Compound; Space group; Method; Remark; Calculated E_gap [eV]
NiPt2Se6; No. 12; r2SCAN+rVV10; -; 0.00
Sr4ScMoO8; P2/m; HSE06; -; 1.07
NiPtZnIn; F-43m; r²SCAN; -; 0.00
OPmSbZn; No. 129; r²SCAN; 4f levels left out; 0.52
Cs2MnSn3O8; R3m; HSE06; -; 2.13
Mg13Pt2; No. 2; r²SCAN; -; 0.00
Fe2O14P4Pd; No. 14; HSE06; -; 3.37
Ga5RhTi; No. 123; r²SCAN; -; 0.00